Computed values

1. bixbyite indium oxide, carbon on the oxygen site adjacent to hydrogen in an interstitial position, net spin 1 μB at charge 0 and 0 μB at charge -1: r2SCAN (remark: one charge is never the lowest (negative U); the carrier changes its orbital on the way; the host also self-traps holes; from an extrapolated curve; such barriers missed their lab check, and real ones can be far lower) classical h⁺ capture barrier (CCD curve crossing, q_initial = -1) 0.41 eV